{"formula": "pair of bare Cu(111) and, as its reference, amorphous SiO2 with 4.1 OH/nm²", "case": "initial uptake of bis(cyclopentadienyl)dimethylhafnium with no inhibitor, at 10 Pa precursor", "xc": "transition-state theory on r²SCAN+rVV10 (no better than guessing on published processes)", "remark": "this method missed its lab check on sticking probabilities; first steps on ideal surfaces, not a film's selectivity; one patch of a glass that a learned potential made; the limits are for a further step that takes 1 s or no time; the slab has a lower form; this approach missed its lab check on selectivity; uptake on Cu(111) may be too high", "lower limit of the common logarithm of the Cu(111)-to-SiO2 uptake-rate ratio at 150 °C": -6.3, "lower limit of the common logarithm of the Cu(111)-to-SiO2 uptake-rate ratio at 250 °C": -5.9, "lower limit of the common logarithm of the Cu(111)-to-SiO2 uptake-rate ratio at 350 °C": -5.4, "upper limit of log10 of the uptake rate on Cu(111) over that on SiO2 at 150 °C": -2.3}